Computed values

| compound | space group | system | measured | method | result |
|---|---|---|---|---|---|
| Ti3Co5 | Cmmm | spin-paired calculation | - | DFT-r2SCAN | crystal density 7.63 g/cm3; atomization energy per atom 4.90 eV/atom; D(EF) 0.723 per eV per atom |
| K2GeTe3 | C2/m | - | - | DFT-r2SCAN | crystal density 3.69 g/cm3; energy relative to the most stable decomposition products 31 meV per atom; atomization energy per atom 2.81 eV/atom |
| GeAs4S8 | F-43m | - | - | r²SCAN+rVV10 | crystal density 3.61 g/cm3; energy relative to the most stable decomposition products 75 meV per atom; atomization energy per atom 3.28 eV/atom |
| MgInBr3 | Pnma | - | - | DFT-r2SCAN | crystal density 4.28 g/cm3; energy relative to the most stable decomposition products 6 meV per atom; atomization energy per atom 2.95 eV/atom |
| Nb7SbSi8O32 | I-42m | - | - | DFT-r2SCAN | crystal density 4.82 g/cm3; energy relative to the most stable decomposition products 150 meV per atom; atomization energy per atom 6.39 eV/atom |
| Mn3Pt7 | C2/m | - | - | DFT-r2SCAN | crystal density 16.99 g/cm3; energy relative to the most stable decomposition products 20 meV per atom; atomization energy per atom 5.47 eV/atom; D(EF) 0.66 per eV per atom |
| Co3Pd | P63/mmc | - | - | DFT-r2SCAN | crystal density 9.89 g/cm3; energy relative to the most stable decomposition products 24 meV per atom; atomization energy per atom 4.56 eV/atom; D(EF) 0.44 per eV per atom |
| Ni3V2O8 (nickel orthovanadate) | Cmce | - | density = 4.86 g/cm³ (powder, X-ray density, X-ray and neutron diffraction) | DFT-r2SCAN | crystal density 4.93 g/cm3; energy relative to the most stable decomposition products -24 meV per atom; atomization energy per atom 5.51 eV/atom |
| W2As3 | C2/m | - | - | DFT-r2SCAN | crystal density 11.26 g/cm3; energy relative to the most stable decomposition products -40 meV per atom; atomization energy per atom 5.01 eV/atom; D(EF) 0.33 per eV per atom |
| ThCu4Zn2Al6 | Immm | - | - | r²SCAN+rVV10 | crystal density 6.62 g/cm3; energy relative to the most stable decomposition products 6 meV per atom; atomization energy per atom 4.05 eV/atom; D(EF) 0.24 per eV per atom |
| Ag2ZnSiO4 | Pc | - | - | DFT-r2SCAN | crystal density 5.97 g/cm3; energy relative to the most stable decomposition products 15 meV per atom; atomization energy per atom 4.51 eV/atom |
| LaGeBi | Cmcm | - | - | DFT-r2SCAN | crystal density 8.09 g/cm3; energy relative to the most stable decomposition products 53 meV per atom; atomization energy per atom 4.19 eV/atom; D(EF) 0.29 per eV per atom |
| hydrophilite (calcium chloride) | - | - | density = 2.22 g/cm³ (orthorhombic), cohesive energy = 4.203 eV per atom (standard atomization enthalpy) | DFT-r2SCAN | crystal density 2.19 g/cm3; energy relative to the most stable decomposition products -252 meV per atom; atomization energy per atom 4.30 eV/atom |
| Mg5Pd6Si | Cmmm | - | - | DFT-r2SCAN | crystal density 7.13 g/cm3; energy relative to the most stable decomposition products 10 meV per atom; atomization energy per atom 3.85 eV/atom; D(EF) 0.37 per eV per atom |
| ScPtGa | Pnma | - | - | DFT-r2SCAN | crystal density 9.93 g/cm3; energy relative to the most stable decomposition products -67 meV per atom; atomization energy per atom 5.33 eV/atom; D(EF) 0.43 per eV per atom |
| La2MgCo2 | Cmmm | - | - | DFT-PBEsol | crystal density 6.07 g/cm3; energy relative to the most stable decomposition products 34 meV per atom; D(EF) 0.98 per eV per atom |